First-principles data

| Formula | Symmetry | System | Method | Remark | Result | experimental value |
|---|---|---|---|---|---|---|
| rhombohedral BiFeO$_{3}$(11$\bar{2}$0) surface | R3c, #161 | - | HSE06, as a correction to r²SCAN+rVV10 | a learned potential puts a cut that couldn't be used 0.31 J/m² lower | HSE06 ionization potential 7.25 eV; EA (HSE06, most stable surface) 3.84 eV | - |
| Bi$_{2}$S$_{3}$(100) surface | Pnma, #62 | - | HSE06, as a correction to r²SCAN+rVV10 | - | HSE06 ionization potential 6.00 eV; EA (HSE06, most stable surface) 4.14 eV | - |
| Cs3Co(NO2)6 | Fm-3 | (111) surface | HSE06, as a correction to r²SCAN+rVV10 | about 1.6 eV more on a face of like energy | HSE06 ionization potential 6.30 eV; EA (HSE06, most stable surface) 1.74 eV | - |
| Ba$_{2}$HfO$_{4}$(001) surface | I4/mmm, #139 | - | HSE06, as a correction to r²SCAN+rVV10 | - | HSE06 ionization potential 4.53 eV; EA (HSE06, most stable surface) -0.32 eV | - |
| ZnIn$_{2}$SnO$_{6}$(11$\bar{2}$0) surface | R3, #146 | - | HSE06, as a correction to r²SCAN+rVV10 | from the mean of two faces 0.4 eV apart; about 0.8 eV less on a face of like energy; a learned potential puts a cut that couldn't be used 0.25 J/m² lower | HSE06 ionization potential 8.35 eV; EA (HSE06, most stable surface) 5.34 eV | - |
| ordered Cd$_{0.2}$Zn$_{0.8}$Se(1110) surface | I$\bar{4}$m2, #119 | - | HSE06, as a correction to r²SCAN+rVV10 | - | HSE06 ionization potential 6.24 eV; electron affinity χ calculated with HSE06 4.08 eV | - |
| Sr2Ag2NiO2Se2 | I4/mmm | (105) surface | HSE06, as a correction to r²SCAN+rVV10 | a learned potential puts a cut that couldn't be used 0.06 J/m² lower | HSE06 ionization potential 4.97 eV; EA (HSE06, most stable surface) 3.21 eV | - |
| Li$_{2}$ZrS$_{3}$(001) surface | C2/m, #12 | against: Si | HSE06, as a correction to r²SCAN+rVV10 | about 1.3 eV more on a face of like energy | HSE06 ionization potential 4.87 eV; electron affinity χ calculated with HSE06 2.60 eV | - |
| CdGaSbTe | R3m | (11-20) surface | HSE06, as a correction to r²SCAN+rVV10 | - | HSE06 ionization potential 5.08 eV; electron affinity χ calculated with HSE06 4.21 eV | - |
| Ge3As2Se6 | R-3m | (0001) surface | HSE06, as a correction to r²SCAN+rVV10 | - | HSE06 ionization potential 4.67 eV; EA (HSE06, most stable surface) 4.18 eV | - |
| CsMg$_{4}$P$_{3}$(0001) surface | R$\bar{3}$m, #166 | against: water | HSE06, as a correction to r²SCAN+rVV10 | - | HSE06 ionization potential 1.69 eV; electron affinity χ calculated with HSE06 -0.14 eV | - |
| CaP(11$\bar{2}$0) surface | P$\bar{6}$2m, #189 | - | HSE06, as a correction to r²SCAN+rVV10 | from the mean of two faces 0.5 eV apart | HSE06 ionization potential 1.87 eV; electron affinity χ calculated with HSE06 0.85 eV | - |
| Nd$_{2}$O$_{2}$Se(01$\bar{1}$1) surface | P$\bar{3}$m1, #164 | - | HSE06, as a correction to r²SCAN+rVV10 | 4f levels left out | HSE06 ionization potential 5.37 eV; electron affinity χ calculated with HSE06 2.23 eV | - |
| ZrGeTe3 | Pnma | (001) surface | HSE06, as a correction to r²SCAN+rVV10 | - | HSE06 ionization potential 4.87 eV; electron affinity χ calculated with HSE06 4.47 eV | - |
| chalcopyrite MgSnAs2 | I-42d | (110) surface | HSE06, as a correction to r²SCAN+rVV10 | about 0.3 eV less on a face of like energy | HSE06 ionization potential 5.48 eV; electron affinity χ calculated with HSE06 4.19 eV | - |
| BeO(100) surface | P4$_{2}$/mnm, #136 | atoms: as cut | HSE06, as a correction to r²SCAN+rVV10 | - | HSE06 ionization potential 7.00 eV; electron affinity χ calculated with HSE06 -2.13 eV | BeO (P63mc): electron affinity 1.5 eV |
| La$_{2}$CdO$_{2}$Se$_{2}$(104) surface | P4$_{2}$/nmc, #137 | - | HSE06, as a correction to r²SCAN+rVV10 | - | HSE06 ionization potential 5.27 eV; EA (HSE06, most stable surface) 2.17 eV | - |
| Sr$_{2}$HfS$_{4}$(001) surface | Pbca, #61 | - | HSE06, as a correction to r²SCAN+rVV10 | - | HSE06 ionization potential 5.14 eV; EA (HSE06, most stable surface) 2.73 eV | - |
| scheelite-type SrWO$_{4}$(001) surface | - | - | HSE06, as a correction to r²SCAN+rVV10 | - | HSE06 ionization potential 8.34 eV; electron affinity χ calculated with HSE06 2.30 eV | - |
| thortveitite-type Sc$_{2}$Si$_{2}$O$_{7}$(110) surface | - | - | HSE06, as a correction to r²SCAN+rVV10 | - | HSE06 ionization potential 8.70 eV; electron affinity χ calculated with HSE06 2.27 eV | - |
| BaBe(AsO$_{4}$)F(010) surface | Cc, #9 | - | HSE06, as a correction to r²SCAN+rVV10 | - | HSE06 ionization potential 8.70 eV; electron affinity χ calculated with HSE06 2.00 eV | - |
| PrMnO$_{4}$(110) surface | P2$_{1}$/c, #14 | against: Si | HSE06, as a correction to r²SCAN+rVV10 | about 0.4 eV more on a face of like energy; 4f levels left out | HSE06 ionization potential 7.34 eV; electron affinity χ calculated with HSE06 4.38 eV | - |
| La$_{6}$WO$_{12}$(0001) surface | R$\bar{3}$, #148 | - | HSE06, as a correction to r²SCAN+rVV10 | - | HSE06 ionization potential 6.40 eV; electron affinity χ calculated with HSE06 1.84 eV | - |
| In3AlP4 | P-43m | (110) surface | HSE06, as a correction to r²SCAN+rVV10 | - | HSE06 ionization potential 5.79 eV; EA (HSE06, most stable surface) 3.72 eV | - |